Calculated properties

With r2SCAN+rVV10, we obtain for Al2S3 in Cc a theoretical E_gap of 2.93 eV. As measured, Al2S3 (wurtzite) has a band gap of 4.1 eV (298 K).

With r²SCAN, we obtain for CoPt4 in #139 a theoretical E_gap of 0.00 eV.

Calculations on GdKNaO5Ta in #129 with HSE06 yield a theoretical E_gap of 4.86 eV.

Calculations on Cu2PbS4Si in #154 with HSE06 yield a theoretical E_gap of 2.31 eV. Experiment gives Cu2PbS4Si (α, trigonal) a band gap of 1.69 eV.

With HSE06, we obtain for ordered ZnSn0.5Ge0.5As2 in #82 a theoretical E_gap of 0.88 eV.

With HSE06, we obtain for Cs2HfSe3 in #63 a theoretical E_gap of 2.37 eV.

With HSE06, we obtain for HfMn2S6 in #164 a theoretical E_gap of 0.18 eV.

Calculations on In3O7Sb in #63 (start: r²SCAN) with GW (G0W0@r2SCAN) yield a theoretical E_gap of 2.59 eV.

With HSEsol, we obtain for luzonite-type In0.25Ga0.75As a theoretical E_gap of 0.98 eV. As measured, In0.25Ga0.75As (alloy, F-43m) has a band gap of 1.18 eV (film, strained on GaAs, optical measurement).

With DD-RSH-CAM with spin-orbit coupling, we obtain for ordered Mg0.25Cd0.25Zn0.5Te in #82 a theoretical E_gap of 2.44 eV.

With DD-r2SCANH with spin-orbit coupling, we obtain for CdAl2Sb2Te in P3m1 a theoretical E_gap of 1.93 eV.

Calculations on Hf15MoO32 in Cm with HSE06 yield a theoretical E_gap of 3.13 eV.

Calculations on ordered CdSn0.5Ge0.5N2 in #31 with HSE06 yield a theoretical E_gap of 0.96 eV.

With evGW0, we obtain for YTa7O19 in P-6c2 a theoretical E_gap of 5.30 eV.

With G0W0 with spin-orbit coupling, we obtain for CaP2Zn2 in #164 a theoretical E_gap of 1.76 eV.

With HSE06, we obtain for BiMoO4 in P-1 a theoretical E_gap of 1.75 eV.